CdZn3SSe3 (space group #160) by DFT-r2SCAN -> m_e* 0.13 m₀
GeSi5N8 (space group #166) by DFT-PBEsol -> m_e* 0.33 m₀
tetragonal BiOBr (space group P4/nmm), +1.5% uniaxial strain along [100], other dimensions held by optB88-vdW -> m_e* 0.36 m₀
InGa4Al3N8 (space group #8) by DFT-r2SCAN -> m_e* 0.21 m₀
tetragonal gamma-lithium aluminum oxide, -0.8% equibiaxial strain in (001) by DFT-r2SCAN -> m_e* 0.48 m₀
Pb2SSe (space group P4/nmm), +1.5% biaxial strain in the (001) plane, other dimensions held by WC -> m_e* 0.13 m₀
ScBN2 (space group #156) by DFT-PBE (remark: doubtful) -> m_e* 2.01 m₀
Mo4S5Se3 (space group Pm), +1.6% biaxial strain in the (001) plane by GFN1-xTB (tight binding) -> m_e* 0.81 m₀
GeHf2N4 (space group #6) by DFT-PBEsol -> m_e* 0.41 m₀
Ge2N2O (space group #36), +1% equibiaxial strain in (001), other strain components zero by DFT-PBEsol -> m_e* 0.31 m₀
CdZn2Te3 (space group #186) by PBE+D3(BJ) -> m_e* 0.08 m₀
In3GaP4 (space group #215), -2.4% equibiaxial strain in (111) by DFT-PBE -> m_e* 0.06 m₀
LuGaYN3 (space group #44) by DFT-PBE -> m_e* 0.35 m₀
CaPbTi2O6 (space group #25) by DFT-PBEsol (remark: doubtful) -> m_e* 0.81 m₀
Mo2SSe2Te (space group #156), +1.5% equibiaxial strain in (0001), other strain components zero by DFT (LDA) -> m_e* 0.63 m₀
Sc2AlGaO6 (space group #146) by DFT-PBE -> m_e* 0.59 m₀
Mg4SnSiO8 (space group #12) by DFT-PBEsol -> m_e* 0.33 m₀
InB7N8 (space group #44) by vdW-DF (remark: doubtful) -> m_e* 1.31 m₀
K2Si2O5 (potassium disilicate) (space group #88) by DFT-PBE -> m_e* 0.52 m₀
orthorhombic zinc silicon nitride (space group #33), external pressure of 10 GPa by DFT-r2SCAN -> m_e* 0.36 m₀
CdZn3Te4 (space group #156), +2.4% equibiaxial strain in (0001), other strain components zero by DFT-PBEsol -> m_e* 0.07 m₀
ZrSSe, freestanding sheet, fixed SnSSe cell by DFT-PBEsol -> m_e* 0.44 m₀
HfTi3O8 (space group #8), +2% equibiaxial strain in (100) by GFN1-xTB (tight binding) -> m_e* 2.91 m₀
HfZr2SiO8 (space group #82) by DFT-PBE -> m_e* 2.97 m₀